Calculated properties

Crystal & Space group & System & Theory & Remark & Result \\
\hline
diamond cubic Si & No. 227 & antimony–vacancy pair ($\mathrm{Sb_{Si}}$–$\mathrm{Vac_{Si}}$), charge 0, spin 1/2, about Cs symmetry, nucleus: Si with 4 Si at 2.36 Å, 5.92 Å from the atom with the most spin & HSE & the ground state is unsure; the isotropic part lacks core polarization & isotropic ²⁹Si hyperfine coupling a -11.4 MHz; axial ²⁹Si hyperfine coupling b (A∥ = a + 2b) -2.04 MHz \\
Si-doped m-Hf$_{0.5}$Zr$_{0.5}$O$_{2}$ (P21/c), 6.25 cat% Si & - & clamped to the polar phase's (111) plane at +1% biaxial strain, in its own lowest orientation, one quasi-random Hf15Zr15Si2O64 cell & r2SCAN+rVV10 & the monoclinic phase is strongly distorted & mean Bader charge of Si 3.30 e; mean Bader charge of Hf 2.73 e; mean Bader charge of Zr 2.69 e; mean Bader charge of O -1.37 e \\
cubic InAs & No. 216 & nitrogen at the arsenic position ($\mathrm{N_{As}}$), neutral & PBEsol (partly with r2SCAN force constants) + T-matrix & not checked against measurements; the host's gap nearly or wholly closes in this functional & resonant phonon-scattering frequency 2.4 THz \\
beta-Ga$_{2}$O$_{3}$ (C2/m) containing 1.6×10²¹ zirconium atoms per cubic centimeter in place of 4.17% of its gallium atoms & - & periodic array of neutral dopants, site beside 6 O, at the undoped r2SCAN lattice, site symmetry m, no spin-orbit coupling & LAK on r2SCAN geometries & the same calculation in HSE06 missed its lab check & optical effective mass along a (undoped host with as many electrons in rigid bands) 0.498 m_e; optical effective mass along b (undoped host with as many electrons in rigid bands) 0.478 m_e; optical effective mass normal to a and b (undoped host with as many electrons in rigid bands) 0.475 m_e \\
bare tungsten(110) & - & dicarbonyl(cyclopentadienyl)(ethyl)ruthenium adsorbed, 1.13 nm² cell & rev-vdW-DF2//r2SCAN+rVV10 & this method missed its lab check on desorption & molecular adsorption energy (negative if bound) -3.90 eV \\
the gas-phase addition OsO4 + HCl → OsO3(OH)Cl & - & - & CCSD(T)//ωB97X-D3(BJ) & not checked against measurements & reaction enthalpy at 298 K 54.5 kJ/mol \\
surface reaction N$_{2}$O_ads → NO_ads + N_ads on single-crystal Co(0001) & - & - & RPBE//rev-vdW-DF2 & not checked against measurements & reaction energy (each species adsorbed separately) -1.63 eV \\
Cl-loss channel forming TaCl$_{4}$(PH$_{3}$)⁻ in DEA to gaseous TaCl$_{5}$(PH$_{3}$) & - & - & ωB97M-V//ωB97X-D3(BJ) & not checked against measurements & thermochemical threshold energy at 0 K 1.52 eV \\